1. MgSrBaSe3 (space group No. 62): r²SCAN+rVV10 (remark: without LO-TO splitting) highest optical phonon frequency at Γ 326 cm⁻¹
2. Ce2LiHO3 (space group No. 71): r²SCAN+U and HSE06 ε_inf 5.26, vibrational part of the static dielectric constant 29.1, refractive index (RI) 2.29, birefringence Δn 0.211, sub-bandgap reflectance 0.154, electronic contribution to the polarizability 11.8 Å³ per formula unit
3. ordered Mg0.5Cd0.5Se (space group No. 156): r2SCAN bandgap temperature coefficient dE_g/dT at 300 K -0.59 meV/K, ΔE_g(ZPR) -96 meV, band-gap renormalisation ΔE_g at T = 300 K -228 meV, change in band gap from 0 to 300 K -132 meV, isotropic average of the electronic dielectric tensor 5.20
4. Li4(BH4)(NH2)3 (space group I213): r2SCAN elastic modulus c11 36.1 GPa, elastic modulus c12 17.6 GPa, elastic modulus c44 15.0 GPa
5. Au7Rb3 (space group No. 65): r²SCAN with spin–orbit coupling (remark: The undoped crystal's own electrons and holes change the coefficient by 10 μV/K or more up to 10²¹ per cm³ at 300 K, up to 10²¹ at 600 K and up to 10²¹ at 900 K, and the second set's often at heavier doping and lower temperature too. Those values, of which some even have their sign reversed, hang on the overlap, and on giving electrons and holes the same relaxation time. r2SCAN can close a real gap. HSE06 gives these bands no gap) undoped electrical conductivity over relaxation time at 300 K 190 ×10¹⁸ per Ω m s, undoped electrical conductivity over relaxation time at 600 K 190 ×10¹⁸ per Ω m s, undoped electrical conductivity over relaxation time at 900 K 190 ×10¹⁸ per Ω m s
6. TaAs (space group I41md): r2SCAN a-axis CTE at 300 K 6.2 ppm/K, b-axis CTE at 300 K 6.2 ppm/K, α_c(300 K) 5.7 ppm/K
7. MnSO4F (space group No. 15): r²SCAN+U energy above the convex hull 16 meV/atom, density 3.41 g/cm3
8. Mg6ZrS8 (space group Fm-3m), holes: HSE06 with spin–orbit coupling absolute Seebeck coefficient S(T = 600 K) at doping level N = 1e+18 cm⁻³ 721 uV/K, absolute Seebeck coefficient S(T = 600 K) at doping level N = 1e+19 cm⁻³ 523 uV/K, absolute Seebeck coefficient S(T = 600 K) at doping level N = 1e+20 cm⁻³ 327 uV/K, absolute Seebeck coefficient S(T = 600 K) at doping level N = 1e+21 cm⁻³ 149 uV/K
9. Ba5B4O10F2 (space group No. 15): r2SCAN (remark: without LO-TO splitting) highest optical phonon frequency at Γ 1398 cm⁻¹
10. ordered Hg0.5Cd0.5S (space group No. 115): HSE06 with spin–orbit coupling intrinsic carrier concentration n_i at T = 900 K 1.8e+16 per cm³
11. ordered Ba0.5Ca0.5Ga2O4 (space group No. 44): r2SCAN Kurtz–Perry effective second-harmonic generation coefficient d_KP 0.88 pm/V, largest nonlinear optical coefficient d with fundamental and second harmonic polarised in the same direction 1.60 pm/V, Miller coefficient 0.071 pm/V
12. SrCdGe (space group Pnma): HSE06 with spin–orbit coupling intrinsic S at 300 K -28 uV/K, intrinsic S at 600 K -40 uV/K, intrinsic S at 900 K -42 uV/K